First-principles data

crystal & symmetry & system & functional & result \\
\hline
NbTi₃N₄ & Cmmm & constrained to the HfTi₃N₄ lattice & PBE & mean density of states in a window of roughly ±0.2 eV centred on EF 0.439 states/eV per atom \\
MoP & P-6m2 & -1.5% uniaxial strain along [1-100] & PBEsol & mean density of states in a window of roughly ±0.2 eV centred on EF 0.375 states/eV per atom; average Fermi velocity 6.414 10⁵ m/s; directionally averaged bare plasma frequency 5.612 eV; direction-averaged ρλ 10.99 10⁻¹⁶ Ω m²; energy relative to the unstrained structure 2.983 meV/atom; longitudinal stress in uniaxial tension (+) or compression (−) -4.480 GPa \\